DFT results

formula; functional; remark; static relative permittivity ε_r
glassy Al24.9Ca18.8O56.2; DFT (r2SCAN); a learned potential made the glass; 10.2